First-principles data

Pd2Au3Sn2 in C2/m, (110) surface plane, thickness t = 9.8 Å by DFT-r2SCAN -> electron work function 4.58 eV
Zr2CuGe4 in Cmcm, (001) surface, 9.4 Å film by DFT-r2SCAN -> density of states within about 0.2 eV of the Fermi energy 0.456 states/eV per atom
Pd2InSb in P2_1/c, (100) surface plane, thickness t = 7.9 Å by DFT-r2SCAN -> mean NN distance 2.628 Å, film thickness measured between the outermost atomic centers 5.856 Å, shortest nearest-neighbor distance 2.599 Å
Ba5Bi3 in P63/mcm, Te substituting for Bi, 1 in 12 by DFT-r2SCAN -> unit-cell parameter a 10.23 Å, c-axis lattice parameter 8.014 Å, mean dopant–neighbour distance over the 11 closest atoms 3.961 Å, relative change in volume per atom -0.260 %
LaY2Pd9 in P4/mmm, Cu_Pd center (site 2 of 4), substituted fraction x = 1/18 by r2SCAN+rVV10 -> density of states within about 0.4 eV of the Fermi energy 0.270 states/eV per atom
Ru2BiPb3 in C2/m by DFT-HSE06 -> cell volume per atom 25.2 A^3/atom
CaCu2S2 in P-3m1 by DFT-HSE06 -> computed minimum direct band gap 2.377 eV
La6CN2O3 in C2/m, F_O center (site 1 of 2), 16.7% F-doped by r2SCAN+D3(BJ)-ATM -> density of states within about 0.4 eV of the Fermi energy 0.284 states/eV per atom
CaPd4Ge2 in P4_2/mnm by DFT-r2SCAN -> density of states within about 0.4 eV of the Fermi energy 0.437 states/eV per atom
CaThI6 in C2/m, freestanding sheet, number of layers: 1 by rVV10 -> formation energy per atom -1.62 eV per atom
Sr2IrZn in R3m by DFT-r2SCAN -> density of states within about 0.4 eV of the Fermi energy 0.562 states/eV per atom
SrNiTeO6 in P312, (11-20) surface plane, thickness t = 5.0 Å by r2SCAN+rVV10 -> specific surface energy 1.31 J m-2
MoSi2-type Au2Al in I4/mmm, Co substituting for Al, 1 in 9 by DFT-r2SCAN -> density of states within about 0.4 eV of the Fermi energy 0.254 states/eV per atom, spin polarisation of the electronic states near the Fermi level -6.68 %, net spin magnetic moment per cell 1.994 μ_B, largest local magnetic moment (spin contribution) 1.973 μ_B
Ag3Cu2Al5 in Cm, Si_Al center (next to 1 Ag, 6 Al and 5 Cu), substituted fraction x = 1/15 by DFT-r2SCAN -> substitution energy 0.85 eV
Y5Bi4Se in I4/m by vdW-DF2 -> density of states within about 0.2 eV of the Fermi energy 0.264 states/eV per atom
La14InSn in P4/mmm by DFT-r2SCAN -> density of states within about 0.4 eV of the Fermi energy 1.288 states/eV per atom
Y6ZnTe2 in P-62m by DFT-r2SCAN -> unit-cell parameter a 8.398 Å, c-axis lattice parameter 4.080 Å
Ti2Pd2Sn in R-3m, (10-11) surface plane, thickness t = 7.4 Å by DFT-r2SCAN -> density of states within about 0.2 eV of the Fermi energy 0.665 states/eV per atom, spin polarisation of the electronic states near the Fermi level 14.80 %, largest local magnetic moment (spin contribution) 1.150 μ_B
Al2B6N5P3 in P3m1, Se_P center (site 1 of 3), 8.33% Se-doped by HSE12 (remark: doubtful) -> net spin magnetic moment per cell 0.000 μ_B, largest local magnetic moment (spin contribution) 0.001 μ_B
CuNb2Se6, sheet by r2SCAN+rVV10 -> density of states within about 0.4 eV of the Fermi energy 0.346 states/eV per atom
SrMg5SeS5 in P1 by DFT (LDA) (remark: doubtful: it includes the strain energy of another functional's geometry) -> alloy formation enthalpy from the C2/m parent compounds SrMg5Se6 and SrMg5S6 6.139 meV atom⁻¹
V3C2 in R-3c, H_i^× center, vanadium-rich, 40 atoms/cell by rVV10 (remark: doubtful: it includes the strain energy of another functional's geometry) -> formation enthalpy -0.04 eV
Ta5W2VC8 in Cm, Vac_Ta^× center (site 1 of 5), 48-atom simulation cell by DFT-HSE06 -> density of states within about 0.4 eV of the Fermi energy 0.250 states/eV per atom
YRh2NiB in P2/m, Mn substituting for Ni, 1 in 6 by DFT-PBEsol -> substitution energy 1.03 eV